Crystal  Space group  Case  Theory  Remark  Result  experiment
Nb₂Mo₂O₁₁  R3̄m  -  SevenNet-l3i5+D3(BJ) (machine-learned potential)  without LO-TO splitting  highest optical phonon frequency at Γ 984 cm⁻¹  -
Y₆InGaC₂  Fm3̄m  on the lattice of Y6AlGaC2  PBEsol  -  modulus of rigidity (Hill average) 68.31 GPa; Hill Young's modulus EH 162.2 GPa; elastic tensor component C11 188.7 GPa; elastic tensor component C12 35.15 GPa; elastic tensor component C44 63.17 GPa; Poisson's ratio (Voigt–Reuss–Hill average) 0.187  -
WTeO₆  -  freestanding sheet  PBE  -  mean nearest-neighbour (NN) spacing 1.855 angstrom; z_max − z_min of the atomic positions 6.823 angstrom; unit cell dimension a 3.753 angstrom; b lattice parameter 3.781 angstrom; mean distance d_avg of the 5 nearest atoms from the Te site 1.958 angstrom  -
HfSnS2Se2  Cm  +0.8% biaxial strain in the (001) plane  PBEsol  -  maximum first-shell bond length around sulfur 2.709 angstrom; strain component in the direction normal to (001) -0.485 %  -
In₂TeN  R3̄m  -  LAK  -  average DOS within approximately ±0.2 eV of the Fermi level 0.300 states/eV per atom; average band velocity magnitude at EF 8.449 10⁵ m/s  -
Hg2STe  P3m1  +1% biaxial strain in the (0001) plane, other dimensions held  PET-OMat-S (machine-learned potential)  without LO-TO splitting  highest optical phonon frequency at Γ 213 cm⁻¹  -
Sr₂SnFeO₆  Fm3̄m  -  PBEsol  -  net magnetization 0.35 Bohr magnetons per atom  -
Pt₃NiGe₂Si₂  Pm  -  PET-OMat-S (machine-learned potential)  -  cell volume per atom 15.3 Å³ per atom  -
ZrNb2V3N6  P3m1  +2% uniaxial strain along [0001]  PBE  -  average DOS within approximately ±0.4 eV of the Fermi level 0.394 states/eV per atom; elastic strain energy 6.438 meV atom⁻¹; σ (uniaxial, tension positive) 10.79 GPa  -
Ga₂CS  P3m1  +1.2% biaxial strain in the (10-10) plane  HSE06@PBE  -  theoretical minimum direct band gap 1.928 eV  -
Ge₃Si₇  R3m  +3% biaxial strain in the (0001) plane  PBE  -  cell volume per atom 22.4 Å³ per atom  -
AuGaTe2  P3m1  -  r2SCAN+D4  doubtful  average band velocity magnitude at EF 3.479 10⁵ m/s  -
PNbSb₂O₁₀  Pm  -  PBEsol  doubtful  average DOS within approximately ±0.4 eV of the Fermi level 0.084 states/eV per atom  -
Y₆WO₁₂  R3̄  -  r2SCAN  doubtful: it includes the strain energy of another functional's geometry  enthalpy of formation -3.67 eV per atom  formation enthalpy -6694 kJ/mol
Sr2RhO4  I4/mmm  at 15 GPa  LDA  -  net magnetization 0.00 Bohr magnetons per atom  -
In2Te3  -  sheet, -2% biaxial strain in its plane  SevenNet-l3i5 (machine-learned potential)  -  elastic strain energy 4.260 meV atom⁻¹; mean in-plane stress (σxx + σyy)/2 (negative in compression) -1.088 N/m  -
RuNiCu₃  I4mm  -0.8% biaxial strain in the (110) plane  r2SCAN  -  average DOS within approximately ±0.2 eV of the Fermi level 0.940 states/eV per atom; elastic strain energy 1.151 meV atom⁻¹; direction-averaged in-plane stress σip (positive for tension) -1.711 GPa  -
TaNbP2  P-6m2  at 8 GPa  r2SCAN+rVV10  -  lowest zone-center optical phonon frequency (negative if imaginary) 197.4 cm⁻¹  -
SrAgSCl  P4/nmm  -  r2SCAN  -  conduction-band effective mass 0.32 mₑ  -
GeSi₅N₈  R3̄m  at 9 GPa  AM05  -  conduction-band effective mass 0.33 mₑ  -
In₃GaP₃As  Pmm2  -1.2% biaxial strain in the (001) plane  HSE06@PBE  -  theoretical minimum direct band gap 1.177 eV  -
InAl2P2Sb  P3m1  -  PBE  -  harmonic mean of the directional hole effective masses 0.211 mₑ; modulus of rigidity (Hill average) 33.56 GPa; Hill Young's modulus EH 85.03 GPa; elastic tensor component C11 111.0 GPa; elastic tensor component C12 37.61 GPa  -
β-titanium  -  -  r2SCAN  doubtful: the cell is unstable against strain in DFT  elastic tensor component C11 86.91 GPa; elastic tensor component C12 125.1 GPa; elastic tensor component C44 42.62 GPa  -
MoSn2Se6  C2/m  -  rev-vdW-DF2  -  volumetric mass density 6.135 g/cm³; mean nearest-neighbour (NN) spacing 2.622 angstrom; unit cell dimension a 20.62 angstrom; b lattice parameter 3.674 angstrom; unit-cell edge length c 5.771 angstrom; ∠(a, c) of the conventional cell 91.93 degrees  -